{"formula": "AlYN2", "sg": "P3m1", "xc": "PET-MAD-S 1.6 (machine-learned potential)", "Voigt–Reuss–Hill shear modulus [GPa]": 42.82, "Hill-averaged Young's modulus [GPa]": 116.4, "elastic stiffness coefficient c11 [GPa]": 198.3, "elastic stiffness coefficient c12 [GPa]": 89.97, "elastic stiffness coefficient c13 [GPa]": 115.1, "elastic stiffness coefficient c33 [GPa]": 210.1}
{"formula": "CoFeMn", "sg": "I4mm", "xc": "PET-OMat-S (machine-learned potential)", "Voigt–Reuss–Hill shear modulus [GPa]": 88.83, "Hill-averaged Young's modulus [GPa]": 217.4, "elastic stiffness coefficient c11 [GPa]": 304.1, "elastic stiffness coefficient c12 [GPa]": 5.02, "elastic stiffness coefficient c13 [GPa]": 88.90, "elastic stiffness coefficient c33 [GPa]": 205.8}
{"formula": "RhYAs", "sg": "I41md", "xc": "PET-OMat-S (machine-learned potential)", "Voigt–Reuss–Hill shear modulus [GPa]": 26.68, "Hill-averaged Young's modulus [GPa]": 74.14, "elastic stiffness coefficient c11 [GPa]": 123.6, "elastic stiffness coefficient c12 [GPa]": 90.66, "elastic stiffness coefficient c13 [GPa]": 111.8, "elastic stiffness coefficient c33 [GPa]": 172.9}
{"formula": "PtNiCo2Si4", "sg": "Pmm2", "case": "1 + 1 superlattice", "xc": "PET-OMat-S (machine-learned potential)", "Voigt–Reuss–Hill shear modulus [GPa]": 60.75, "Hill-averaged Young's modulus [GPa]": 164.4, "VRH Poisson's ratio": 0.354, "polycrystalline longitudinal sound velocity [km s⁻¹]": 5.726, "vt (polycrystal) [km s⁻¹]": 2.725, "elastic Debye temperature θD [K]": 395.6}
{"formula": "PdIrCo4Pt2", "sg": "P2/c", "case": "2 + 2 superlattice", "xc": "SevenNet-0 (machine-learned potential)", "Voigt–Reuss–Hill shear modulus [GPa]": 67.02, "Hill-averaged Young's modulus [GPa]": 181.3}
{"formula": "W2VNbGe4Si4", "sg": "Pmma", "case": "2 + 2 superlattice", "xc": "PET-OMat-S (machine-learned potential)", "Voigt–Reuss–Hill shear modulus [GPa]": 126.4, "Hill-averaged Young's modulus [GPa]": 303.7, "VRH Poisson's ratio": 0.201, "polycrystalline longitudinal sound velocity [km s⁻¹]": 6.256, "vt (polycrystal) [km s⁻¹]": 3.826, "elastic Debye temperature θD [K]": 514.0}
{"formula": "NiCoFe2B4", "sg": "Pm", "case": "1 + 1 superlattice", "xc": "MACE-MPA-0 (machine-learned potential)", "Voigt–Reuss–Hill shear modulus [GPa]": 123.4, "Hill-averaged Young's modulus [GPa]": 317.8, "max. Γ phonon freq. (computed cell) [cm^-1]": 677.5}
{"formula": "WZ AlAs", "experiment": "AlAs (F-43m): shear modulus = 42.4 GPa, Young's modulus = 116 GPa", "xc": "GFN1-xTB (tight binding)", "Voigt–Reuss–Hill shear modulus [GPa]": 27.43, "Hill-averaged Young's modulus [GPa]": 72.43, "elastic stiffness coefficient c11 [GPa]": 106.2, "elastic stiffness coefficient c12 [GPa]": 54.30, "elastic stiffness coefficient c13 [GPa]": 37.62, "elastic stiffness coefficient c33 [GPa]": 134.2}
{"formula": "GaScCu2O4", "sg": "P-3m1", "case": "1 + 1 superlattice", "xc": "MACE-MPA-0 (machine-learned potential)", "Voigt–Reuss–Hill shear modulus [GPa]": 45.51, "Hill-averaged Young's modulus [GPa]": 122.3, "max. Γ phonon freq. (computed cell) [cm^-1]": 680.1, "VRH Poisson's ratio": 0.344, "polycrystalline longitudinal sound velocity [km s⁻¹]": 6.120, "vt (polycrystal) [km s⁻¹]": 2.984}
{"formula": "Cu2PtNiCo4", "sg": "P2/m", "case": "1 + 1 superlattice", "xc": "SevenNet-l3i5 (machine-learned potential)", "Voigt–Reuss–Hill shear modulus [GPa]": 71.65, "Hill-averaged Young's modulus [GPa]": 192.5, "VRH Poisson's ratio": 0.344, "polycrystalline longitudinal sound velocity [km s⁻¹]": 5.281, "vt (polycrystal) [km s⁻¹]": 2.578, "elastic Debye temperature θD [K]": 377.9}
{"formula": "zincblende AlP", "xc": "PBE+D3(BJ)", "Voigt–Reuss–Hill shear modulus [GPa]": 46.98, "Hill-averaged Young's modulus [GPa]": 119.8, "elastic stiffness coefficient c11 [GPa]": 130.4, "elastic stiffness coefficient c12 [GPa]": 67.72, "elastic stiffness coefficient c44 [GPa]": 61.63, "VRH Poisson's ratio": 0.275}
{"formula": "NbScSi2", "sg": "Pmn21", "xc": "PET-OMAD-S (machine-learned potential)", "Voigt–Reuss–Hill shear modulus [GPa]": 82.60, "Hill-averaged Young's modulus [GPa]": 205.5, "max. Γ phonon freq. (computed cell) [cm^-1]": 411.5}
{"formula": "CuAu-ordered GaInSb2", "sg": "P-4m2", "case": "1 + 1 superlattice", "xc": "DFT (PBE)", "remark": "doubtful", "Voigt–Reuss–Hill shear modulus [GPa]": 20.54, "Hill-averaged Young's modulus [GPa]": 52.64, "VRH Poisson's ratio": 0.282, "hardness (Vickers, empirical estimate) [GPa]": 3.101, "polycrystalline longitudinal sound velocity [km s⁻¹]": 3.553, "vt (polycrystal) [km s⁻¹]": 1.959}
{"formula": "CuGaSeS", "sg": "P-4", "case": "2 + 2 superlattice", "xc": "PET-OMAD-S (machine-learned potential)", "Voigt–Reuss–Hill shear modulus [GPa]": 31.20, "Hill-averaged Young's modulus [GPa]": 82.13, "VRH Poisson's ratio": 0.316, "polycrystalline longitudinal sound velocity [km s⁻¹]": 4.761, "vt (polycrystal) [km s⁻¹]": 2.468, "elastic Debye temperature θD [K]": 304.0}
{"formula": "MgSiS3", "sg": "Cc", "xc": "PET-OMAD-S+D3(BJ) (machine-learned potential)", "Voigt–Reuss–Hill shear modulus [GPa]": 14.38, "Hill-averaged Young's modulus [GPa]": 37.52, "max. Γ phonon freq. (computed cell) [cm^-1]": 618.9, "VRH Poisson's ratio": 0.304, "polycrystalline longitudinal sound velocity [km s⁻¹]": 4.645, "vt (polycrystal) [km s⁻¹]": 2.463}
{"formula": "Ga3Al3P2As2Sb2", "sg": "Pc", "case": "2 + 2 superlattice", "xc": "PET-OMAD-S (machine-learned potential)", "Voigt–Reuss–Hill shear modulus [GPa]": 33.29, "Hill-averaged Young's modulus [GPa]": 84.64}
{"formula": "Co6NiPd", "sg": "Pmm2", "case": "1 + 1 superlattice", "xc": "EAM (force field)", "Voigt–Reuss–Hill shear modulus [GPa]": 60.03, "Hill-averaged Young's modulus [GPa]": 162.1, "VRH Poisson's ratio": 0.350, "polycrystalline longitudinal sound velocity [km s⁻¹]": 5.306, "vt (polycrystal) [km s⁻¹]": 2.549, "elastic Debye temperature θD [K]": 376.3}
{"formula": "Sn5PbLa2", "sg": "Pmmm", "xc": "PET-OMat-S (machine-learned potential)", "Voigt–Reuss–Hill shear modulus [GPa]": 27.12, "Hill-averaged Young's modulus [GPa]": 69.25, "max. Γ phonon freq. (computed cell) [cm^-1]": 131.7, "VRH Poisson's ratio": 0.277, "polycrystalline longitudinal sound velocity [km s⁻¹]": 3.339, "vt (polycrystal) [km s⁻¹]": 1.856}
{"formula": "AlInB2Sb4", "sg": "P-4m2", "case": "1 + 1 superlattice", "xc": "MACE-MPA-0 (machine-learned potential)", "remark": "doubtful: it relaxed to a cell whose proportions differ from the given one's by over 8%", "Voigt–Reuss–Hill shear modulus [GPa]": 18.37, "Hill-averaged Young's modulus [GPa]": 50.19, "elastic stiffness coefficient c11 [GPa]": 82.64, "elastic stiffness coefficient c12 [GPa]": 37.94, "elastic stiffness coefficient c13 [GPa]": 60.73, "elastic stiffness coefficient c33 [GPa]": 96.37}
{"formula": "SnHfBaSrO6", "sg": "P4/mmm", "case": "2 + 2 superlattice", "xc": "MACE-MPA-0 (machine-learned potential)", "Voigt–Reuss–Hill shear modulus [GPa]": 90.32, "Hill-averaged Young's modulus [GPa]": 224.8, "elastic stiffness coefficient c11 [GPa]": 284.8, "elastic stiffness coefficient c12 [GPa]": 79.70, "elastic stiffness coefficient c13 [GPa]": 77.04, "elastic stiffness coefficient c33 [GPa]": 281.1}
{"formula": "PdNi", "sg": "P4/nmm", "case": "2 + 2 superlattice", "xc": "MACE-MPA-0 (machine-learned potential)", "Voigt–Reuss–Hill shear modulus [GPa]": 69.80, "Hill-averaged Young's modulus [GPa]": 185.4, "VRH Poisson's ratio": 0.328, "polycrystalline longitudinal sound velocity [km s⁻¹]": 5.138, "vt (polycrystal) [km s⁻¹]": 2.599, "elastic Debye temperature θD [K]": 366.4}
{"formula": "TaNb3Bi2P2", "sg": "Pmm2", "xc": "PET-OMAD-S (machine-learned potential)", "Voigt–Reuss–Hill shear modulus [GPa]": 63.09, "Hill-averaged Young's modulus [GPa]": 165.7, "max. Γ phonon freq. (computed cell) [cm^-1]": 361.2, "VRH Poisson's ratio": 0.313, "polycrystalline longitudinal sound velocity [km s⁻¹]": 4.756, "vt (polycrystal) [km s⁻¹]": 2.481}
{"formula": "AlScYN3", "sg": "P2/c", "case": "2 + 2 superlattice", "xc": "PET-OMAD-S (machine-learned potential)", "Voigt–Reuss–Hill shear modulus [GPa]": 125.2, "Hill-averaged Young's modulus [GPa]": 308.2}
{"formula": "Y2Al2SiGe", "sg": "Amm2", "case": "1 + 1 superlattice", "xc": "PET-OMAD-S (machine-learned potential)", "Voigt–Reuss–Hill shear modulus [GPa]": 58.88, "Hill-averaged Young's modulus [GPa]": 143.7, "max. Γ phonon freq. (computed cell) [cm^-1]": 322.8}
{"formula": "GaAlIn2AsSb3", "sg": "Pmm2", "case": "1 + 1 superlattice", "xc": "MACE-MPA-0+D3(BJ) (machine-learned potential)", "Voigt–Reuss–Hill shear modulus [GPa]": 21.35, "Hill-averaged Young's modulus [GPa]": 56.42, "max. Γ phonon freq. (computed cell) [cm^-1]": 305.0, "VRH Poisson's ratio": 0.321, "hardness (Vickers, empirical estimate) [GPa]": 3.225, "polycrystalline longitudinal sound velocity [km s⁻¹]": 3.902}
{"formula": "Cd4TeSSe2", "sg": "P3m1", "case": "1 + 1 superlattice", "xc": "Stillinger-Weber (force field)", "Voigt–Reuss–Hill shear modulus [GPa]": 28.32, "Hill-averaged Young's modulus [GPa]": 71.66, "max. Γ phonon freq. (computed cell) [cm^-1]": 351.8, "VRH Poisson's ratio": 0.265, "polycrystalline longitudinal sound velocity [km s⁻¹]": 3.975, "vt (polycrystal) [km s⁻¹]": 2.246}
{"formula": "Nb2Ti5Hf5", "sg": "Pc", "case": "2 + 2 superlattice", "xc": "PET-OMAD-S (machine-learned potential)", "Voigt–Reuss–Hill shear modulus [GPa]": 21.43, "Hill-averaged Young's modulus [GPa]": 59.93}
{"formula": "TiHfH4", "sg": "P4/nmm", "case": "2 + 2 superlattice", "xc": "MACE-MPA-0 (machine-learned potential)", "remark": "doubtful: it relaxed to a cell whose proportions differ from the given one's by over 8%", "Voigt–Reuss–Hill shear modulus [GPa]": 58.35, "Hill-averaged Young's modulus [GPa]": 156.9, "VRH Poisson's ratio": 0.345, "polycrystalline longitudinal sound velocity [km s⁻¹]": 5.550, "vt (polycrystal) [km s⁻¹]": 2.702, "elastic Debye temperature θD [K]": 452.3}
{"formula": "ZnHgSTe", "sg": "P3m1", "xc": "Stillinger-Weber (force field)", "Voigt–Reuss–Hill shear modulus [GPa]": 23.80, "Hill-averaged Young's modulus [GPa]": 63.61, "elastic stiffness coefficient c11 [GPa]": 98.55, "elastic stiffness coefficient c12 [GPa]": 50.93, "elastic stiffness coefficient c13 [GPa]": 45.22, "elastic stiffness coefficient c33 [GPa]": 102.1}
{"formula": "Ni2PdCo", "sg": "P2/m", "xc": "EAM (force field)", "Voigt–Reuss–Hill shear modulus [GPa]": 59.59, "Hill-averaged Young's modulus [GPa]": 159.1, "max. Γ phonon freq. (computed cell) [cm^-1]": 293.4}
{"formula": "TaWSe2S2", "sg": "P-6m2", "case": "2 + 2 superlattice", "xc": "rev-vdW-DF2", "Voigt–Reuss–Hill shear modulus [GPa]": 32.83, "Hill-averaged Young's modulus [GPa]": 81.74, "elastic stiffness coefficient c11 [GPa]": 193.9, "elastic stiffness coefficient c12 [GPa]": 49.76, "elastic stiffness coefficient c13 [GPa]": 11.00, "elastic stiffness coefficient c33 [GPa]": 53.78}
{"formula": "Sn2ZrHfS6Se2", "sg": "P3m1", "case": "1 + 1 superlattice", "xc": "SevenNet-l3i5+D3(BJ) (machine-learned potential)", "Voigt–Reuss–Hill shear modulus [GPa]": 18.32, "Hill-averaged Young's modulus [GPa]": 46.89, "elastic stiffness coefficient c11 [GPa]": 110.7, "elastic stiffness coefficient c12 [GPa]": 36.54, "elastic stiffness coefficient c13 [GPa]": 13.39, "elastic stiffness coefficient c33 [GPa]": 33.70}